Compound  Symmetry  Method  Shear modulus (Hill average) [GPa]  Young's modulus (Hill average) [GPa]  Poisson's ratio (Hill average)  Longitudinal speed of sound in a polycrystal [km/s]  Transverse speed of sound in a polycrystal [km/s]  Elastic Debye temperature [K]
Sn3 Te4 Zn1  Pm-3m, No. 221  PBEsol  27.51  69.69  0.267  3.603  2.033  219.0